{"formula": "amorphous Al2SiO5", "case": "one triplet O2 molecule, at one cell's bottleneck, in a ring of 4 Al, 2 Si and 6 O atoms, centred 1.77 Å from the nearest atom of the undisturbed glass, closest contact O to O 2.41 Å", "xc": "rev-vdW-DF2 on r²SCAN+rVV10 geometries", "remark": "not checked against measurements; a learned potential made the glass; the search can miss sites where the gas takes an electron or reacts", "barrier to permeation (highest point of the easiest path through the glass, relative to the free gas) [eV]": 1.80, "barrier to diffusion (highest point of the easiest path through the glass, relative to the lowest site) [eV]": 1.66}
{"formula": "polar orthorhombic Hf0.5Zr0.5O2 (space group 29) with a cation-site Ge fraction of 6.25%", "case": "(001) film, εxx = εyy = -2%, single SQS cell (Hf15Zr15Ge2O64)", "xc": "LDA", "remark": "not checked against measurements", "mean static permittivity (at fixed strain)": 22.0, "static permittivity normal to the film (at fixed strain)": 24.4, "mean optical permittivity": 5.31, "static permittivity along the long axis a (at fixed strain)": 18.4, "static permittivity along b (at fixed strain)": 23.0, "static permittivity along the polar axis c (at fixed strain)": 24.4}
{"formula": "gas-phase fragmentation reaction [Pb(OH)2]⁺ → [OH]⁺ + Pb(OH)", "xc": "ωB97M-V//ωB97X-D3(BJ)", "remark": "not checked against measurements", "dissociation energy at 0 K [eV]": 6.84}
{"formula": "SiBr4 adsorbed on monolayer MoS2 (freestanding)", "case": "molecularly adsorbed at 0.72 per nm²", "xc": "r²SCAN+rVV10", "remark": "not checked against measurements", "adsorption energy (negative if bound) [eV]": -0.45}
{"formula": "RhCl(PF3) on Rh(111) with 2.0 preadsorbed CN per nm²", "case": "simulation cell of 1.01 nm² in the surface plane", "xc": "rev-vdW-DF2", "remark": "this method missed its lab check on clean surfaces", "formation energy (against Rh(s), HCl(g), HF(g), PH3(g) and H2(g)) [eV]": -3.81, "change in adsorption energy from the clean surface (positive if weaker) [eV]": -0.61}
{"formula": "CH2C(ads) → CH2(ads) + C(ads) on Ru(10-15)", "xc": "harmonic transition-state theory on rev-vdW-DF2", "remark": "this method missed its lab check on barriers", "log10 of the forward rate constant in s⁻¹ (200 °C)": 0.0, "log10 of the forward rate constant in s⁻¹ (300 °C)": 2.3, "log10 of the forward rate constant in s⁻¹ (400 °C)": 3.9, "log10 of the backward rate constant in s⁻¹ (300 °C, per site at unit coverages)": 3.7}
{"formula": "otherwise H-passivated Ge(001)-2×1 surface with Si as the topmost atomic layer", "case": "reaction Cl* + H* → HCl(g) (recombinative desorption) at neighbouring atoms of two dimers in one row (Si-Cl and Si-H), 2.56 nm² slab cell", "xc": "HSE06-D3(BJ)//r²SCAN+rVV10", "remark": "not checked against measurements; a state with two lone dangling bonds may have a lower, spin-polarized form", "reaction energy (to the separated products) [eV]": 3.14, "reaction energy (to the adsorbed products, before desorption) [eV]": 2.88, "desorption energy of the gaseous product [eV]": 0.26}
{"formula": "gas-phase dissociation GeF4(py) → GeF3(py) + F", "case": "py: pyridine", "xc": "PBE0-D3(BJ)//ωB97X-D3(BJ)", "remark": "not checked against measurements", "bond dissociation energy at 0 K [eV]": 5.19}
{"formula": "monoclinic (P21/c) Hf0.5Zr0.5O2 with Gd on 3.12% of the cation sites and Ta on 3.12% of the cation sites", "case": "stress-free, one quasi-random Hf15Zr15GdTaO64 cell", "xc": "r²SCAN+rVV10", "monoclinic angle [degrees]": 99.1, "volume per cation site [Å³]": 34.73}
{"formula": "e + BF2Br → F + BFBr+ + 2e (dissociative ionization, gas phase)", "xc": "r²SCAN-D4//ωB97X-D3(BJ)", "remark": "not checked against measurements", "thermochemical threshold energy at 0 K [eV]": 14.85}
{"formula": "wurtzite GaN", "case": "Ti substituting for Ga, direction-averaged, q = +1, n_def = 1e20 cm⁻³, carrier-phonon scattering not included", "xc": "HSE06 (partly with r²SCAN force constants) + T-matrix and Boltzmann transport", "remark": "the same calculation in r2SCAN missed its lab check on dopants that give free carriers; the defect's scattering is probably a little low; from a small supercell, whose images affect the defect strongly", "lattice thermal conductivity at 300 K (with only the defect's force-constant change) [W/(m K)]": 200}
{"formula": "dissociative ionization of gaseous AsFBr2 into AsBr2 + F⁺ + 2 e⁻ by electron impact", "xc": "ωB97M-V//ωB97X-D3(BJ)", "remark": "not checked against measurements", "thermochemical threshold energy at 0 K [eV]": 21.84}
{"formula": "cyclopentadiene adsorbed on Al/Co-terminated CoAl(110)", "xc": "rev-vdW-DF2", "zero-point energy change on adsorption [eV]": 0.03, "net Bader charge on the adsorbate [e]": -0.79, "work function change on adsorption (one adsorbate per 0.91 nm²) [eV]": -0.87, "highest harmonic wavenumber of the adsorbate [cm-1]": 3049}
{"formula": "Si-O cleavage by aqueous HF/H3PO4 in a SiF3-OSiH3 cluster representing SiO2", "case": "explicit solvation by 3 extra waters, 1 molar etchant in preassociated form, associative channel", "xc": "r²SCAN-D4/SMD//B3LYP-D4", "remark": "this method missed its lab check; in ωB97M-V/SMD it lies below a neighboring minimum, so is no barrier from that side", "Gibbs energy of the third transition state relative to the separated reactants (2 H transfers, 25 °C) [kJ/mol]": -1.2}
{"formula": "gaseous IrF", "case": "name: iridium monofluoride", "xc": "ωB97M-V//ωB97X-D3(BJ)", "remark": "the singlet is spin-contaminated, so the true gap is probably about twice this", "electronic energy of the singlet relative to the triplet [eV]": 0.34}
{"formula": "OH-terminated α-Al2O3(0001) with a bridging-OH coverage of 15.3 per nm²", "case": "reaction O-H* + O-ZrCl3* → (O)2ZrCl2* + HCl (later ligand exchange; following O-H* + ZrCl4 → O-ZrCl3* + HCl; the grafted Zr is bonded to one O and two OH of the surface), 1.37 nm² slab cell", "xc": "rev-vdW-DF2//r²SCAN+rVV10", "remark": "r2SCAN+rVV10 missed its lab check on barriers; other bonds change too", "activation barrier [eV]": 1.52, "reverse barrier (from an intermediate) [eV]": 0.62, "overall barrier (largest rise from any state to a later one, desorption included) [eV]": 1.87}
{"formula": "Pca2_1 ZrO2:(Al,Ga) with 3.12% Al and 3.12% Ga on the cation sublattice and 1.56% charge-compensating V_O on the O sublattice", "case": "zero stress, single Zr30AlGaO63 SQS, single domain, axis 1 ∥ long axis, axis 3 ∥ P (fluorite reference)", "xc": "PBEsol", "remark": "not checked against measurements", "elastic constant C11 [GPa]": 306, "elastic constant C22 [GPa]": 361, "elastic constant C33 [GPa]": 368, "elastic constant C23 [GPa]": 124, "elastic constant C13 [GPa]": 96, "elastic constant C12 [GPa]": 123}
{"formula": "the fcc Cu(111) / hcp Ru(0001) junction", "case": "listed from the bottom up, matched at 13:12 surface cells, strained by up to 1.4%, each crystal's close-packed rows turned from the last one's by 16°", "xc": "r2SCAN", "remark": "an idealized interface", "net Bader charge per area of the lower Cu [e/nm²]": 0.2, "net Bader charge per area of the upper Ru [e/nm²]": -0.2}
{"formula": "Pca2_1 Hf0.5Zr0.5O2:(Y,Ge) with 6.25% Y and 3.12% Ge on the cation sublattice and 1.56% charge-compensating V_O on the O sublattice", "case": "stress-free, single Zr15Hf14Y2GeO63 special quasirandom structure, collective polarization reversal through the Pbcm intermediate with oxygen crossing the cation planes", "xc": "r²SCAN+rVV10", "remark": "not checked against measurements", "switching barrier [meV per formula unit]": 140.7, "energy of the reversed state relative to the start, with the dopants left in place [meV per formula unit]": 9.1, "spontaneous polarization (half the charge switched along c) [μC/cm²]": 69.6}
{"formula": "α-cristobalite SiO2(101) with 4.9 single silanols per nm²", "case": "reaction O-Si(OEt)3* + H → O-Si(OEt)2(OCHMe)* + H2 (hydrogen abstraction by a radical; following O-H* + Si(OEt)4 → O-Si(OEt)3* + EtOH; the grafted Si is bonded to one O of the surface), 1.63 nm² cell", "xc": "RPBE//r²SCAN+rVV10", "remark": "not checked against measurements; no other adsorption site was searched", "adsorption energy before reaction (negative if bound) [eV]": 0.06}
{"formula": "polar orthorhombic (Pca21) HfO2 with Be on 3.12% of the cation sites and compensating vacancies on 1.56% of the O sites", "case": "(111) film, εxx = εyy = +2%, single SQS cell (Hf31BeO63)", "xc": "HSE06 on r²SCAN+rVV10 geometries", "remark": "not checked against measurements", "calculated band gap (counting any defect levels) [eV]": 5.69}
{"formula": "silicon (001)-2x1 passivated with hydrogen except at the sites involved", "case": "reaction SiH2Br2(g) → SiH2Br* + Br* (dissociative adsorption) at the two atoms of one dimer (bare Si and bare Si), periodic cell with a 2.36 nm² cross section", "xc": "transition-state theory on HSE06-D3(BJ)//r²SCAN+rVV10 with a ωB97M-V cluster correction", "remark": "r2SCAN+rVV10 missed its lab check on barriers", "log10 of the rate of crossing the barrier in s⁻¹ (from the gas at 1 Torr, per free site, 400 °C)": 4.3, "log10 of the rate of crossing the barrier in s⁻¹ (from the gas at 1 Torr, per free site, 600 °C)": 3.6, "log10 of the rate of crossing the barrier in s⁻¹ (from the gas at 1 Torr, per free site, 800 °C)": 3.2, "log10 of the rate of crossing the barrier in s⁻¹ (from the gas at 1 Torr, per free site, 1000 °C)": 2.9, "log10 of the rate constant of crossing the barrier in s⁻¹ (from the adsorbed state, 400 °C)": 11.6, "log10 of the rate constant of crossing the barrier in s⁻¹ (from the adsorbed state, 600 °C)": 11.7}
{"formula": "180-degree domain wall lying in (010) in ferroelectric Pca21 Hf0.5Zr0.5O2", "case": "with the tetragonal pattern reversed and the polar layers shifted by half a cell, cations ordered in planes that alternate along a", "xc": "r²SCAN+rVV10", "remark": "not checked against measurements", "calculated band gap (of a single domain, on the supercell's k-mesh) [eV]": 4.61, "calculated band gap (with the walls, on the supercell's k-mesh) [eV]": 3.91, "valence band edge relative to a single domain's [eV]": 0.45, "conduction band edge relative to a single domain's [eV]": -0.25}
{"formula": "aqueous cleavage of the Si-O bond of Si(OH)2-O in the ring Si(OH)2O(Si(OH)2O) (a cluster model of strained SiO2) by water (helped by H3PO4)", "case": "3 additional explicit water molecules, 1 M etchant, associative mechanism", "xc": "r²SCAN-D4/SMD//B3LYP-D4", "remark": "this method missed its lab check", "Gibbs energy barrier at 25 °C (largest rise from the reactants or any minimum reached first) [kJ/mol]": 20.6, "log10 of the Eyring rate per bond in s⁻¹ (25 °C, 1 mol/L of etchant)": 9.2}